First-principles data

r2SCAN+D3(BJ) run on monoclinic Mg2Y2Cu2As3P (No. 8) finished: calculated band gap = 0.5 eV
HSE06 run on cubic VCo (No. 221) finished: volume = 12 Å³/atom